First-principles data

1. In2Sc2YN5 (R3m): HSEsol calculated band gap 2.20 eV
2. Au2CuSbO4 (P1): r2SCAN calculated band gap 0.00 eV
3. Al4CoNi (P3m1): MS-B86bl calculated band gap 0.00 eV
4. WNbGe (P4/nmm), with the lattice vectors of ZrWGe: mBEEF calculated band gap 0.00 eV
5. Pt4TaSe8Te2 (P3m1): optPBE-vdW calculated band gap 0.00 eV
6. Au2As2SeS (Pc): HSE06+D3(BJ) calculated band gap 0.82 eV
7. TiNbN (P4/nmm), with the lattice vectors of NbCrN: BEEF-vdW calculated band gap 0.00 eV
8. Pd6MnNiS8 (P2/m): HSE06 calculated band gap 0.00 eV
9. Li2GeCl4 (I4/mmm), with the lattice vectors of Li2GeBr4: SCAN calculated band gap 2.10 eV
10. Ga6Ni5Mn (Immm): PBEsol+DMFT (remark: not the ground state) calculated band gap 0.00 eV
11. Mo3S4Se2, sheet: PBEsol calculated band gap 0.00 eV
12. BaCaPb (Pnma): r2SCAN calculated band gap 0.51 eV